Computed values

With rev-vdW-DF2, we obtain for Hf(NEtMe)4 adsorbed on bare Ru(0001) (coverage 0.63 per nm², intact) a d_min(Hf_ads-Ru_surf) of 2.85 Å. Calculations on the reaction Hf* + 4 Cl* + 2 CH3OH(g) → Hf vacancy + HfCl2(OCH3)2(g) + 2 HCl(g) at a top Hf atom (originally bonded to 4 O and 3 Cl) on chlorinated m-HfO2(-111) with 9.2 Cl/nm² (simulation cell with a 1.31 nm² cross-section parallel to the surface) with ωB97M-V//r2SCAN+rVV10 (remark: r2SCAN+rVV10 missed its lab check on which materials etch; includes the strain of a crowded layer; may include a rearrangement of the surface) yield an overall ΔE per removed atom of 1.97 eV. Calculations on the etch step (*Si)SiF3 + H2O2(g) → *Si(OH) + SiF3(OH)(g) (H2O2 breaking the last Si-Si back bond; once the site has reacted with 2 HF) on silicon (100)-(2×1) with a single hydrogen on each dimer atom (simulation cell with a 1.18 nm² cross-section parallel to the surface) with r2SCAN+rVV10 yield a ZPE correction to the adsorption energy before reaction of 0.04 eV and a ΔZPE of reaction (separated reactants → separated products) of 0.01 eV. With r2SCAN+rVV10 with PBEsol's Born charges and ε∞, we obtain for anatase-phase TiO2 with 2 La substituted for Ti and 2 Li inserted interstitially in a cell of 8 formula units (lowest in energy of the arrangements tried, relaxed to σ_ij = 0, P-1 space group, ideal anatase frame with a ≤ b, one domain, fixed-strain response at 0 K) (remark: this method missed its lab check; the anatase cell is partly reconstructed) an average total (electronic + ionic) dielectric constant of 41.7, a static relative permittivity along the a axis of 57.4, a static dielectric tensor component ε_bb of 38.6 and a static dielectric tensor component ε_cc of 29.1. Calculations on a C atom (bonded to O, and to O and Ga of the surface) of intact adsorbed CO on amorphous InGaZnO4 with 6.9 OH groups/nm² (coverage 0.86 × 10¹⁴ cm⁻²) with r2SCAN+rVV10 (remark: one small patch, and a learned potential made the glass; the surface is metastable, as it has a lower form; at best metastable, as a reacted form is lower; a bond of the surface opens) yield a C-O bond distance of 1.20 Å, a bond length between adsorbate C and surface O of 1.36 Å, a bond length between adsorbate C and surface Ga of 2.00 Å and a vertical offset Δz from the highest non-H atom of the pre-adsorption surface of -1.4 Å. Calculations on the gas-phase insertion Pt(CH3)2(CO)2 + SiH2 → Pt(SiH2CH3)(CH3)(CO)2 with CCSD(T)//ωB97X-D3(BJ) (remark: the same calculation in ωB97M-V missed its lab check on transition metals' reaction enthalpies) yield a reaction enthalpy ΔH_r (298 K) of -303.4 kJ mol⁻¹. With ωB97M-V//PBE0-D3(BJ), we obtain for the gas-phase reaction InEt → In + Et (remark: not checked against measurements; spin-orbit coupling is treated only roughly) a bond dissociation enthalpy at 298 K of 188.6 kJ mol⁻¹, a ΔG (298 K, 1 bar) of 152 kJ mol⁻¹, a ΔG (500 K, 1 bar) of 127 kJ mol⁻¹ and a ΔG (700 K, 1 bar) of 102 kJ mol⁻¹. Calculations on H2O on hydroxylated monoclinic ZrO2(-111) with 4.5 bridging OH per nm² (associative (non-dissociative) adsorption at 0.75 nm⁻²) with RPA@PBEsol//r2SCAN+rVV10 (remark: not checked against measurements; a bond of the surface opens) yield an E_ads (negative for stable adsorption) of -1.03 eV. Calculations on the aqueous conversion of [CoF(OH)(H2O)4] (octahedral, quartet) to [CoF(OH)(H2O)2] (tetrahedral, quartet) (stoichiometry completed with H₂O(l)) with LC-ωPBE-D3(BJ)/SMD//B3LYP-D4 with no outer waters (remark: not checked against measurements) yield a standard Gibbs free energy change at 25 °C of -17.0 kJ mol⁻¹. Calculations on SrSn3 in R-3m (r2SCAN structure) with HSE06 hybrid DFT yield a ρ₀λ product along a (constant mean free path approximation) of 28.7 ×10⁻¹⁶ Ω m², a ρλ along the c axis at constant λ of 25.8 ×10⁻¹⁶ Ω m² and a ratio λ/⟨σ⟩ of mean free path to direction-averaged conductivity (constant λ) of 27.7 ×10⁻¹⁶ Ω m². Calculations on Mo((CH3)3CNH2)((CH3)3CN)(NH2) adsorbed on Mo/N-terminated β-Mo2N(001) with rev-vdW-DF2 yield a minimum Mo(ads)-Mo(surf) bond distance of 2.50 Å, a d_min(N–Mo), adsorbate N to surface Mo of 2.08 Å, a longest C-C bond length in the adsorbate of 1.54 Å, a d_max(Mo-N) within the adsorbate of 2.33 Å and a d_max(C-N) within the adsorbate of 1.51 Å. With scalar-relativistic ωB97M-V, we obtain for a neutral Ga atom interacting with a neutral Kr atom in vacuum (collision: head-on, energy: CM frame, electronic state: lowest found) (remark: not checked against measurements) a r_min(E = 1 eV) of 2.370 Å, a r_min(E = 3 eV) of 2.038 Å, a r_min(E = 10 eV) of 1.680 Å, a r_min(E = 30 eV) of 1.376 Å, a r_min(E = 100 eV) of 1.063 Å and a r_min(E = 300 eV) of 0.819 Å. With RPBE + defect scattering theory, we obtain for substitutional nitrogen on the silicon site (N_Si) in cubic cobalt monosilicide in #198 (remark: not checked against measurements; only the initial slope, as a whole at.% may add far less) a residual resistivity per atomic percent in the dilute limit of 480 μΩ cm per at.%. Calculations on the loss of H⁺ and 3 H2O from [CeF2(H2O)6]⁺ in water to give [CeF2(OH)(H2O)2] with ωB97M-V/C-PCM//B3LYP-D4 with no outer waters and a literature proton hydration energy (remark: the same calculation in ωB97M-V/SMD missed its lab check) yield an acidity constant pK_a at 25 °C of 14.8. With harmonic transition-state theory on RPBE//rev-vdW-DF2, we obtain for the reaction Rh(cod)(Cp)* → Rh(cyclo[CCHCHCHCH])(cod)* + H* on Rh(111) precovered with 3.8 NH per nm² (1.57 nm² cell, cod: 1,5-cyclooctadiene) (remark: may be too fast, as any rise to the separated fragments isn't counted; the reactant is unbound in this method, so this means little) a log10 k_f(200 °C) in s⁻¹ of 6.3, a log10 k_f(300 °C) in s⁻¹ of 7.4 and a log10 k_f(400 °C) in s⁻¹ of 8.2. Calculations on Hacac adsorbed on Sc/Si-terminated ScSi(010) (axes c < a < b) (Hacac: acetylacetone (enol)) with detailed balance with unit sticking on r2SCAN+rVV10//rev-vdW-DF2 (remark: the same calculation in rev-vdW-DF2 missed its lab check on binding energies; the program warned about an electronic state) yield a log10(k_d/s⁻¹) for desorption at 200 °C of -12.0, a log10(k_d/s⁻¹) for desorption at 300 °C of -6.6 and a log10(k_d/s⁻¹) for desorption at 400 °C of -2.9. With PBEsol (partly with r2SCAN force constants) + T-matrix and Boltzmann transport, we obtain for substitutional arsenic on the oxygen site (As_O) in alpha-aluminium oxide (q = +5, As relaxed off-site to a vacancy–interstitial-like geometry, no electron–phonon scattering, defect density 1e20 cm⁻³, isotropic average) (remark: the same calculation in r2SCAN missed its lab check on dopants that give free carriers; the defect's scattering is probably a little low; rough, as an atom is too loosely held to be harmonic) a suppression of the phonon thermal conductivity at room temperature of 48 % and an excess thermal resistivity at room temperature of 25 m K/kW. Calculations on a Ga vacancy near the interface of Al2O3 on GaN(0001) (1.6 Å deep in GaN from interface 2, the N-polar (000-1) face of GaN in contact with Al2O3, 4-fold N coordinated) with HSE06 hybrid DFT (remark: one site in one model; the defect moves or rebonds away from this site; this method missed its lab check) yield a Fermi contact coupling of 14N at the atom carrying the most spin, charge state +2 of 53.6 MHz. Calculations on AlH3I(a) → AlH2I(a) + H(a) on the Cu(111) facet with harmonic transition-state theory on rev-vdW-DF2 (remark: this method missed its lab check on barriers; a bond is so stretched that an adsorbate may be little more than its pieces; the path may not begin at the reactant's pose; the saddle is mainly another motion than the bond's breaking) yield a log10 k_f(200 °C) in s⁻¹ of 12.2, a log10 k_f(300 °C) in s⁻¹ of 12.2 and a log10 k_f(400 °C) in s⁻¹ of 12.3. With RPBE//r2SCAN+rVV10, we obtain for the reaction H2O(g) → OH* + H* (dissociative adsorption) at the two atoms of one dimer (bare As and bare As) on GaAs (001) (clean, c(4x4) beta reconstruction) (the block's central dimer, A_cell = 1.28 nm²) (remark: not checked against measurements) an adsorption energy before reaction, E(adsorbed) − E(separated) of 0.02 eV and an E_rxn (product vs. separated reactants) of 1.62 eV. Calculations on dicarbonyl(cyclopentadienyl)cobalt adsorbed on a full inhibitor layer of bis(dimethylamino)dimethylsilane (bound by SiMe2(NMe2)2 + H* → SiC4H12N* + C2H7N; 0.7 per nm²) on methylated amorphous SiO2 (a model of SiOCH), with 2.8 Si-CH3 and 1.4 OH per nm² (1.45 nm² cell, gas at 10 Pa) with transition-state theory on optB88-vdW//r2SCAN+rVV10 (remark: not checked against measurements; one patch of a glass that a learned potential made; the slab may have a lower form; with estimated vibrations) yield a log10 of the fractional coverage of physisorbed or chemisorbed intact molecules in equilibrium with the gas at 250 °C, not counting reactions of -6.9. Calculations on a hydroxyl's H at interstitial H (charge +1) in a-InGaZnO (In:Ga:Zn = 2:1:1) with HSE06 on r2SCAN geometries (remark: such values missed their lab check, which had only other elements; a learned potential made the glass; some sites aren't minima in HSE06; some sites include a lasting rearrangement of the glass) yield a mean magnitude of the ²H quadrupolar coupling constant C_Q over 27 sites of 0.229 MHz, a min. absolute ²H QCC (C_Q, 27 sites) of 0.142 MHz, a maximum magnitude of the ²H quadrupolar coupling constant C_Q over 27 sites of 0.301 MHz, a standard deviation (1σ) of the magnitude of the ²H quadrupolar coupling constant C_Q over 27 sites of 0.051 MHz, an absolute ²H quadrupole coupling constant C_Q, averaged over the 6 sites where the attached O is coordinated by 2 In and 1 Zn of 0.233 MHz and a size of the quadrupole coupling C_Q of ²H (mean over the 7 sites where its O is bonded to 3 In) of 0.261 MHz. With scalar-relativistic MP2, we obtain for a neutral Fe atom interacting with a neutral Zr atom in vacuum (state: lowest found, energy reference: free atoms) (remark: not checked against measurements; less sure, as one determinant describes the pair poorly; far from CCSD(T), as second order isn't enough) a pair interaction energy at an interatomic distance of 1.2 Å of 24.27 eV, a pair interaction energy at an interatomic distance of 1.3 Å of 8.545 eV, a pair interaction energy at an interatomic distance of 1.5 Å of -6.514 eV, a pair interaction energy at an interatomic distance of 1.6 Å of -8.579 eV and a pair interaction energy at an interatomic distance of 1.8 Å of -6.340 eV. Calculations on SiMe3Cl adsorbed on bare anatase TiO2(101) (associative (non-dissociative) adsorption at 0.86 nm⁻²) with RPA+rSE@PBEsol//r2SCAN+rVV10 (remark: not checked against measurements; at best metastable, as a reacted form is lower in r2SCAN+rVV10) yield an E_ads (negative for stable adsorption) of -0.83 eV. With ωB97M(2)//PBE0-D3(BJ), we obtain for the gas-phase reaction GeH3F → GeH2 + HF (remark: not checked against measurements) a ΔrH(298 K) of 204.9 kJ mol⁻¹. With r2SCAN+rVV10//rev-vdW-DF2, we obtain for CH3CH2CH2CH3 adsorbed on Si/Ti-terminated C54-TiSi2(131) (axes a < b < c) (remark: the same calculation in rev-vdW-DF2 missed its lab check) an adsorption energy (negative values indicate binding) of -0.84 eV and a formation energy ΔE_f with respect to gaseous CH4 and H2 of 1.37 eV. With transition-state theory on r2SCAN-D4//PBE0-D3(BJ), we obtain for the gas-phase reaction HfCp(NMe2)3 → HfCpH(NMe2)2 + MeN=CH2 (remark: not checked against measurements) a log10 of the high-pressure-limit rate constant in s⁻¹ at 200 °C of -9.0, a log10 of the high-pressure-limit rate constant in s⁻¹ at 300 °C of -5.2 and a log10 of the high-pressure-limit rate constant in s⁻¹ at 400 °C of -2.6. Calculations on an O atom (bonded to 4 In; 2.96 Å from the defect) at interstitial H (charge -1; as a hydroxyl; nearest metals Ga at 2.4 Å, In at 2.6 Å, Ga at 2.9 Å, Ga at 3.0 Å and Ga at 3.1 Å) in amorphous indium gallium oxide with an atomic In:Ga ratio of 1:1 with r2SCAN meta-GGA (remark: not checked against measurements; a learned potential made the glass; metals trap two of the electrons, and in HSE06 such forms are almost never as stable as charge +1; includes a lasting rearrangement of the glass; without the cell's charged background, about 0.2 eV higher per unit of positive charge; with the core hole its sign may differ) yield an O 1s BE shift (initial state only) vs. mean O BE of the defect-free film of -0.23 eV and an initial-state contribution to the O 1s binding energy shift, referenced to the same atom with no defect present of 0.04 eV. With HSE06 ΔSCF on r2SCAN geometries, we obtain for a vacancy of Ca in CaF2 in Fm-3m (charge -2, atom: Ca with 8 F at 2.25 to 2.40 Å, 3.8 Å from the defect) (remark: such values missed their lab check, which had only other elements) a Ca 2p binding energy shift with respect to the pristine bulk of -1.09 eV. With PBE0-D3(BJ), we obtain for the gas-phase reaction Sn(NEt2)4 + NH3 → Sn(NH2)(NEt2)3 + HNEt2 (remark: not checked against measurements; the barrier from the reactants' complex may be much higher) a ΔH^‡ at 298 K for one step, referenced to isolated reactants of 30.2 kJ mol⁻¹ and a single-step activation entropy from isolated reactants at T = 298 K, p = 1 bar of -165 J/(mol K). With B2GP-PLYP-D3(BJ)//ωB97X-D3(BJ), we obtain for the gas-phase ion-pair dissociation e⁻ + InCl(OH)2 → In(OH)2⁺ + Cl⁻ + e⁻ (remark: not checked against measurements) a thermochemical threshold at 0 K of 7.91 eV. With ωB97M-V/SMD//B3LYP-D4 with no outer waters, we obtain for [Cr(H2O)6]³⁺(aq) + C3H2O4²⁻(aq) ⇌ [Cr(C3H2O4)(H2O)4]⁺(aq) + 2 H2O (ligand, in any protonation state: malonate) (remark: this method missed its lab check; the method's mean absolute error on like measurements is 8.1 log units) a log stability constant (log₁₀ K) at 25 °C of 27.4 and a standard free energy of reaction (ΔG°_r, 25 °C) of -156.1 kJ mol⁻¹.